Computed values

Q: What does AM05 give for a (100)-oriented surface of tetragonal LaMnSi [P4/nmm, No. 129] (8.0 Å thick film)?
A: The electronic DOS in a window of about ±0.2 eV centered on the Fermi energy is 0.979 states/eV per atom, the DOS spin polarization near E$_{F}$ is 3.92 % and the maximum local spin moment is 1.234 Bohr magnetons.